DFT results

compound; space group; functional; average DOS within approximately ±0.2 eV of the Fermi level [states/eV per atom]; average Fermi velocity [10⁵ m/s]
L12 Pd3Au; Pm-3m; r2SCAN; 1.158; 3.078